Calculated properties

compound  symmetry  functional  remark  energy of mixing ΔE_mix (reference states: Ba2CoWO6 and Ca2CoWO6, both in space group Fm-3m) [meV atom⁻¹]
BaCaCoWO6  F-43m  r2SCAN meta-GGA  doubtful: the cell and its end members may not have kept one structure  18.50